{"compound": "180° wall with an (010) wall plane in the polar o-phase (Pca2_1) of Zr0.750Ti0.250O2", "system": "Pbca-type wall with reversal of the tetragonal pattern, polar layer facing polar layer, one random supercell of 168 sites", "method": "PBEsol on r2SCAN+rVV10 geometries", "remark": "not checked against measurements", "wall energy [mJ/m²]": 23, "mean barrier for the wall to move one step, held flat (with oxygen crossing the cation plane) [mJ/m²]": 197}
{"compound": "w-Al0.870La0.130N with a 180° domain wall on (10-10)", "system": "zigzag IDB*, single disorder realization, 216 sites", "method": "r2SCAN+rVV10", "remark": "not checked against measurements; the walls aren't all flat", "wall energy [mJ/m²]": 198, "average Peierls-type barrier for one-step motion of a flat domain wall [mJ/m²]": 564}
{"compound": "w-ZnO with a 180° domain wall on (21-30)", "system": "stepped IDB* (a kink each 2½ cells), propagating through movement of those kinks, under -3% c-plane biaxial strain", "method": "r2SCAN+rVV10", "remark": "not checked against measurements", "wall energy [mJ/m²]": 254.9, "domain-wall migration barrier per unit area [mJ/m²]": 133.5, "activationless field for motion of the whole domain wall at 0 K [MV/cm]": 23, "domain-to-domain polarization change, ΔP [μC cm⁻²]": 198.0}
{"compound": "w-Al0.574Zn0.213Hf0.213N with a 180° domain wall on (10-10)", "system": "zigzag IDB*, single disorder realization, 216 sites", "method": "r2SCAN+rVV10", "remark": "not checked against measurements", "wall energy [mJ/m²]": 204, "average Peierls-type barrier for one-step motion of a flat domain wall [mJ/m²]": 286}
{"compound": "180° wall with an (010) wall plane in the polar o-phase (Pca2_1) of HfO2", "system": "wall model: tetragonal pattern reversed, polar layers in register (local Pbca symmetry), ε_biaxial = -3% across the polar axis", "method": "LDA on r2SCAN+rVV10 geometries", "remark": "not checked against measurements", "wall energy [mJ/m²]": -95.3, "collective domain-wall motion barrier (one step, O crossing the cation plane) [mJ/m²]": 212.8}
{"compound": "180° wall with an (100) wall plane in the polar o-phase (Pca2_1) of ZrO2", "system": "with the tetragonal pattern reversed and the polar layers in register", "method": "LDA on r2SCAN+rVV10 geometries", "remark": "not checked against measurements", "wall energy [mJ/m²]": 248.9, "Em of the whole wall for one step, with O retained in its cation tetrahedron [mJ/m²]": 788.7}
{"compound": "180° wall with an (110) wall plane in the polar o-phase (Pca2_1) of Hf0.5Zr0.5O2", "system": "with the tetragonal pattern kept and the polar layers shifted by half a cell, cations ordered in planes that alternate along b", "method": "GGA-PBEsol", "remark": "not checked against measurements; the cell's two walls differ", "wall energy [mJ/m²]": 372.2, "Em of the whole wall for one step, with O retained in its cation tetrahedron [mJ/m²]": 28.3}
{"compound": "the 180° domain wall on (10-10) in wurtzite BeO", "system": "the zigzag inversion boundary IDB*, at +2% biaxial strain across the polar axis", "method": "HSE06 on r2SCAN+rVV10 geometries", "remark": "not checked against measurements", "wall energy [mJ/m²]": 190.3, "domain-wall migration barrier per unit area [mJ/m²]": 459.8}
{"compound": "w-Al0.954B0.046N with a 180° domain wall on (21-30)", "system": "IDB*-type boundary kinked every 2½ cells, advancing by displacement of its kinks, a single 216-site random arrangement", "method": "r2SCAN on r2SCAN+rVV10 geometries", "remark": "not checked against measurements", "wall energy [mJ/m²]": 244}
{"compound": "the 180° domain wall on (31-40) in wurtzite AlP", "system": "an IDB* with a kink every 3½ cells, whose step moves those kinks, at -3% biaxial strain across the polar axis", "method": "r2SCAN+rVV10", "remark": "not checked against measurements", "wall energy [mJ/m²]": 290, "domain-wall migration barrier per unit area [mJ/m²]": 143.1, "domain-to-domain polarization change, ΔP [μC cm⁻²]": 198.1}
{"compound": "w-CdS with a 180° domain wall on (10-10)", "system": "zigzag polarity inversion boundary (IDB*)", "method": "HSE06 on r2SCAN+rVV10 geometries", "remark": "not checked against measurements", "wall energy [mJ/m²]": 94, "domain-wall migration barrier per unit area [mJ/m²]": 172.3}
{"compound": "w-MgTe with a 180° domain wall on (11-20)", "system": "(11-20) armchair IDB, εxx = εyy = -3% with z ∥ c", "method": "r2SCAN meta-GGA", "remark": "not checked against measurements", "wall energy [mJ/m²]": 100.5, "domain-wall migration barrier per unit area [mJ/m²]": 107.0, "domain-to-domain polarization change, ΔP [μC cm⁻²]": 95.0}
{"compound": "the 180° domain wall on (10-10) in wurtzite Al0.917Yb0.083N", "system": "the zigzag inversion boundary IDB*, one random arrangement of 216 sites", "method": "r2SCAN on r2SCAN+rVV10 geometries", "remark": "not checked against measurements", "wall energy [mJ/m²]": 191, "average Peierls-type barrier for one-step motion of a flat domain wall [mJ/m²]": 527}
{"compound": "the 180° domain wall on (100) in tetragonal PbTi0.833Hf0.167O3", "system": "one random arrangement of 180 sites", "method": "LDA on r2SCAN+rVV10 geometries", "remark": "not checked against measurements", "wall energy [mJ/m²]": 165}
{"compound": "w-Al0.741Sc0.130Y0.130N with a 180° domain wall on (10-10)", "system": "zigzag IDB*, single disorder realization, 216 sites", "method": "LDA on r2SCAN+rVV10 geometries", "remark": "not checked against measurements", "wall energy [mJ/m²]": 155, "average Peierls-type barrier for one-step motion of a flat domain wall [mJ/m²]": 366}
{"compound": "the 180° domain wall on (11-20) in wurtzite Zn0.667Mg0.333O", "system": "the armchair inversion boundary, one random arrangement of 240 sites", "method": "PBEsol on r2SCAN+rVV10 geometries", "remark": "not checked against measurements", "wall energy [mJ/m²]": 177, "average Peierls-type barrier for one-step motion of a flat domain wall [mJ/m²]": 114}
{"compound": "the 180° domain wall on (10-10) in wurtzite AlN", "system": "the zigzag inversion boundary IDB*, at -3% biaxial strain across the polar axis", "method": "LDA on r2SCAN+rVV10 geometries", "remark": "not checked against measurements", "wall energy [mJ/m²]": 305.9, "domain-wall migration barrier per unit area [mJ/m²]": 725.4}
{"compound": "w-Al0.833Ga0.167N with a 180° domain wall on (11-20)", "system": "armchair inversion domain boundary, single random configuration of 240 sites", "method": "r2SCAN on r2SCAN+rVV10 geometries", "remark": "not checked against measurements", "wall energy [mJ/m²]": 301, "average Peierls-type barrier for one-step motion of a flat domain wall [mJ/m²]": 321}
{"compound": "the 180° domain wall on (11-20) in wurtzite Al0.500Sc0.500N", "system": "the armchair inversion boundary, one random arrangement of 240 sites", "method": "LDA on r2SCAN+rVV10 geometries", "remark": "not checked against measurements", "wall energy [mJ/m²]": 119}
{"compound": "the 180° domain wall on (11-20) in wurtzite Al0.667Ga0.333N", "system": "the armchair inversion boundary, one random arrangement of 240 sites", "method": "LDA on r2SCAN+rVV10 geometries", "remark": "not checked against measurements", "wall energy [mJ/m²]": 339, "average Peierls-type barrier for one-step motion of a flat domain wall [mJ/m²]": 310}
{"compound": "w-Zn0.917Mg0.083O with a 180° domain wall on (21-30)", "system": "IDB*-type boundary kinked every 2½ cells, advancing by displacement of its kinks, a single 216-site random arrangement", "method": "PBEsol on r2SCAN+rVV10 geometries", "remark": "not checked against measurements", "wall energy [mJ/m²]": 181}
{"compound": "the 180° domain wall on (11-20) in wurtzite Al0.500Mg0.250Hf0.250N", "system": "the armchair inversion boundary, one random arrangement of 240 sites", "method": "r2SCAN+rVV10", "remark": "not checked against measurements", "wall energy [mJ/m²]": 209, "average Peierls-type barrier for one-step motion of a flat domain wall [mJ/m²]": 108}
{"compound": "the 180° domain wall on (21-30) in wurtzite MgSe", "system": "an IDB* with a kink every 2½ cells, whose step moves those kinks, at -3% biaxial strain across the polar axis", "method": "GGA-PBEsol", "remark": "not checked against measurements", "wall energy [mJ/m²]": 107.5, "domain-wall migration barrier per unit area [mJ/m²]": 78.4, "domain-to-domain polarization change, ΔP [μC cm⁻²]": 111.3}
{"compound": "the 180° domain wall on (100) in tetragonal PbTi0.750Zr0.250O3", "system": "one random arrangement of 180 sites", "method": "r2SCAN on r2SCAN+rVV10 geometries", "remark": "not checked against measurements", "wall energy [mJ/m²]": 168, "average Peierls-type barrier for one-step motion of a flat domain wall [mJ/m²]": 64}
{"compound": "the 180° domain wall on (10-10) in wurtzite Zn0.833Be0.167O", "system": "the zigzag inversion boundary IDB*, one random arrangement of 216 sites", "method": "r2SCAN+rVV10", "remark": "not checked against measurements", "wall energy [mJ/m²]": 187, "average Peierls-type barrier for one-step motion of a flat domain wall [mJ/m²]": 283}
{"compound": "w-Zn0.500Mg0.500O with a 180° domain wall on (11-20)", "system": "armchair inversion domain boundary, single random configuration of 240 sites", "method": "LDA on r2SCAN+rVV10 geometries", "remark": "not checked against measurements", "wall energy [mJ/m²]": 196, "average Peierls-type barrier for one-step motion of a flat domain wall [mJ/m²]": 126}
{"compound": "the 180° domain wall on (10-10) in wurtzite Al0.750Lu0.250N", "system": "the zigzag inversion boundary IDB*, one random arrangement of 216 sites", "method": "LDA on r2SCAN+rVV10 geometries", "remark": "not checked against measurements", "wall energy [mJ/m²]": 150, "average Peierls-type barrier for one-step motion of a flat domain wall [mJ/m²]": 388}
{"compound": "w-Al0.417Ga0.583N with a 180° domain wall on (11-20)", "system": "armchair inversion domain boundary, single random configuration of 240 sites", "method": "LDA on r2SCAN+rVV10 geometries", "remark": "not checked against measurements", "wall energy [mJ/m²]": 361, "average Peierls-type barrier for one-step motion of a flat domain wall [mJ/m²]": 326}
{"compound": "w-GaN with a 180° domain wall on (31-40)", "system": "stepped IDB* (a kink each 3½ cells), propagating through movement of those kinks, under +4% c-plane biaxial strain", "method": "LDA on r2SCAN+rVV10 geometries", "remark": "not checked against measurements", "wall energy [mJ/m²]": 299.8, "domain-wall migration barrier per unit area [mJ/m²]": 116.4}
{"compound": "(11-20)-oriented 180° wall in LiTaO3 (R3c)", "system": "Y wall at -1% equibiaxial strain transverse to Ps", "method": "HSE06 on r2SCAN+rVV10 geometries", "remark": "not checked against measurements", "wall energy [mJ/m²]": 78.1, "domain-wall migration barrier per unit area [mJ/m²]": 21.8}
{"compound": "w-Zn0.917Be0.083O with a 180° domain wall on (11-20)", "system": "armchair inversion domain boundary, single random configuration of 240 sites", "method": "HSE06 on r2SCAN+rVV10 geometries", "remark": "not checked against measurements", "wall energy [mJ/m²]": 171, "average Peierls-type barrier for one-step motion of a flat domain wall [mJ/m²]": 134}
{"compound": "the 180° domain wall on (10-10) in wurtzite Al0.667Ga0.333N", "system": "the zigzag inversion boundary IDB*, one random arrangement of 216 sites", "method": "HSE06 on r2SCAN+rVV10 geometries", "remark": "not checked against measurements", "wall energy [mJ/m²]": 278, "average Peierls-type barrier for one-step motion of a flat domain wall [mJ/m²]": 583}